Calculated properties

PET-MAD-S 1.6+D3(BJ) (machine-learned potential) predicts that a free-standing 2D crystal of ZrSe$_2$ (+3% uniaxial strain in its plane, at right angles to a shortest lattice vector) has a strain-induced change in total energy of 7.677 meV/atom and a uniaxial stress as force per unit width (positive for tension) of 1.948 N/m.
SevenNet-0 (machine-learned potential) gives monoclinic LaBrCl$_2$ (space group Pm) (+1.5% uniaxial strain along [100]) a strain-induced change in total energy of 0.540 meV/atom and a tension-positive uniaxial stress of 0.386 GPa.
MACE-MPA-0 (machine-learned potential) gives a free-standing 2D crystal of Bi$_4$S$_3$Te$_3$ (+1.6% biaxial strain in its plane) a strain-induced change in total energy of 3.336 meV/atom and an avg. in-plane σ$_{2D}$ (tension > 0) of 1.046 N/m.
MACE-MPA-0+D3(BJ) (machine-learned potential) predicts that monoclinic In$_3$Al$_2$As$_5$ (space group Cm) (-1.5% biaxial strain in the (100) plane) has a strain-induced change in total energy of 3.880 meV/atom and an average in-plane normal stress (+ tensile, − compressive) of -1.613 GPa.
DFT-PBE gives In2PbP2 (space group Cmcm) (-1.6% uniaxial strain along [100]) a strain-induced change in total energy of 2.448 meV/atom and a tension-positive uniaxial stress of -1.827 GPa.
MACE-MPA-0 (machine-learned potential) predicts that La4Y2O9 (space group C2/m) (+1% biaxial strain in the (001) plane) has a strain-induced change in total energy of 0.661 meV/atom and an average in-plane normal stress (+ tensile, − compressive) of 0.658 GPa.
DFT (LDA) predicts that rhombohedral Ag (space group R$\bar{3}$m) (+3% uniaxial strain along [1-100]) (remark: doubtful) has a strain-induced change in total energy of 5.465 meV/atom.
Stillinger-Weber (force field) gives 4H-ZnS (space group P63mc) (+1.2% biaxial strain in the (0001) plane) a strain-induced change in total energy of 1.626 meV/atom and an average in-plane normal stress (+ tensile, − compressive) of 1.091 GPa.
PBE+D3(BJ) predicts that monoclinic WSSe (space group Pm) (-2.4% biaxial strain in the (001) plane) has a strain-induced change in total energy of 18.70 meV/atom and an average in-plane normal stress (+ tensile, − compressive) of -6.981 GPa.
DFT-PBEsol gives calcite-type GaBO$_3$ (-0.5% uniaxial strain along [1-100]) a strain-induced change in total energy of 0.270 meV/atom and a tension-positive uniaxial stress of -1.729 GPa.
DFT-PBE predicts that orthorhombic CsNaCd$_8$Bi$_6$ (space group Pmmm) (+1.5% biaxial strain in the (001) plane) (remark: doubtful) has a strain-induced change in total energy of 0.706 meV/atom.
PET-MAD-S 1.6 (machine-learned potential) gives monoclinic TiNbGe$_2$Si$_2$ (space group C2) (+0.8% biaxial strain in the (100) plane) a strain-induced change in total energy of 1.954 meV/atom and an average in-plane normal stress (+ tensile, − compressive) of 2.574 GPa.
MACE-MPA-0 (machine-learned potential) gives GdLaRu4Si4 (space group Cmmm) (-0.5% biaxial strain in the (010) plane) a strain-induced change in total energy of 0.739 meV/atom and an average in-plane normal stress (+ tensile, − compressive) of -1.354 GPa.
rSCAN predicts that WO3 (space group Pm-3m) (-0.5% biaxial strain in the (001) plane) has a strain-induced change in total energy of 1.803 meV/atom and an average in-plane normal stress (+ tensile, − compressive) of -3.649 GPa.
HSE06+D3(BJ) gives tetragonal AgAu$_2$N (space group P4/mmm) (+0.5% biaxial strain in the (001) plane) (remark: doubtful: it includes the strain energy of another functional's geometry) a strain-induced change in total energy of 1.140 meV/atom.
MACE-MPA-0 (machine-learned potential) predicts that orthorhombic PtSi (-0.75% biaxial strain in the (010) plane) has a strain-induced change in total energy of 1.326 meV/atom and an average in-plane normal stress (+ tensile, − compressive) of -1.874 GPa.
DFT (r2SCAN) predicts that tetragonal Hg$_4$S$_3$Te (space group I$\bar{4}$2m) (+2.4% biaxial strain in the (001) plane) has a strain-induced change in total energy of 3.599 meV/atom and an average in-plane normal stress (+ tensile, − compressive) of 0.860 GPa.
DFT-PBEsol gives monoclinic YNbO$_4$ (space group P2/c) (-2% biaxial strain in the (010) plane) a strain-induced change in total energy of 11.04 meV/atom and an average in-plane normal stress (+ tensile, − compressive) of -7.226 GPa.
PET-OMat-S (machine-learned potential) gives orthorhombic HfZr$_2$CN$_2$ (space group Imm2) (+1.8% shear strain between [001] and [100]) a strain-induced change in total energy of 2.268 meV/atom and a shearing stress of 3.283 GPa.
PET-OMat-S (machine-learned potential) gives monoclinic Ge$_9$SnSi$_2$ (space group Cm) (+4.5% uniaxial strain along [010], other dimensions held) a strain-induced change in total energy of 16.10 meV/atom and a tension-positive uniaxial stress of 4.599 GPa.
DFT-PBEsol gives monoclinic GeSi$_7$ (space group Pm) (+1.2% uniaxial strain along [001]) a strain-induced change in total energy of 1.453 meV/atom and a tension-positive uniaxial stress of 1.914 GPa.
PET-OMAD-S (machine-learned potential) predicts that cubic CuNi$_4$FeS$_8$ (space group F$\bar{4}$3m) (-1% uniaxial strain along [111]) has a strain-induced change in total energy of 0.499 meV/atom and a tension-positive uniaxial stress of -1.143 GPa.
SevenNet-0 (machine-learned potential) predicts that cubic Al$_3$BSb$_4$ (space group P$\bar{4}$3m) (-1% uniaxial strain along [001]) has a strain-induced change in total energy of 0.244 meV/atom and a tension-positive uniaxial stress of -0.259 GPa.
CHGNet 0.3.0 (machine-learned potential) predicts that thortveitite-type Mg$_2$As$_2$O$_7$ (-0.8% uniaxial strain along [100]) has a strain-induced change in total energy of 0.209 meV/atom and a tension-positive uniaxial stress of -0.690 GPa.
CHGNet 0.3.0 (machine-learned potential) gives orthorhombic VCoSi (space group Pnma) (-1% biaxial strain in the (100) plane) a strain-induced change in total energy of 0.533 meV/atom and an average in-plane normal stress (+ tensile, − compressive) of -0.824 GPa.
PET-MAD-S 1.6 (machine-learned potential) gives CsCl-type AgLa (+1% biaxial strain in the (001) plane) a strain-induced change in total energy of 0.110 meV/atom and an average in-plane normal stress (+ tensile, − compressive) of 0.102 GPa.
optB88-vdW predicts that tetragonal Pb$_3$SnS$_4$ (space group P4/mmm) (+2.4% biaxial strain in the (110) plane, other dimensions held) has a strain-induced change in total energy of 12.60 meV/atom and an average in-plane normal stress (+ tensile, − compressive) of 3.100 GPa.
PET-OMAD-S (machine-learned potential) gives Ge3Si3N8 (space group P-6) (+2% biaxial strain in the (0001) plane) a strain-induced change in total energy of 12.56 meV/atom and an average in-plane normal stress (+ tensile, − compressive) of 8.674 GPa.
DFT (LDA) predicts that hexagonal ScAl$_3$C$_3$ (space group P6$_3$/mmc) (+2.25% biaxial strain in the (0001) plane) has a strain-induced change in total energy of 15.90 meV/atom and an average in-plane normal stress (+ tensile, − compressive) of 9.687 GPa.
DFT (LDA) gives CuAu-ordered AgInSe$_2$ (+3% biaxial strain in the (110) plane) a strain-induced change in total energy of 5.766 meV/atom and an average in-plane normal stress (+ tensile, − compressive) of 1.191 GPa.
MACE-MPA-0 (machine-learned potential) gives tetragonal Sr$_2$RuTiO$_6$ (space group P4/mmm) (-0.8% biaxial strain in the (001) plane) a strain-induced change in total energy of 1.417 meV/atom and an average in-plane normal stress (+ tensile, − compressive) of -2.332 GPa.
DFT-PBEsol gives monoclinic PdNi$_3$Si$_4$ (space group Pm) (+2% uniaxial strain along [001]) a strain-induced change in total energy of 1.898 meV/atom and a tension-positive uniaxial stress of 1.835 GPa.